Computed values

one oxygen atom introduced into the amorphous WN structure (average over simulation cells) was studied in r2SCAN meta-GGA (remark: not checked against measurements; the glass itself settled at a site, which makes this unsure; a learned potential made the glass), where its zero-point correction to the solution energy at the most stable site (from triplet O2 gas) equals 0.05 eV.

Within r2SCAN meta-GGA, one oxygen atom introduced into the amorphous Ti₄₂Si₈N₅₀ structure (average over simulation cells) (remark: not checked against measurements; a learned potential made the glass) is found to have a zero-point correction to the solution energy at the most stable site (from triplet O2 gas) of 0.04 eV.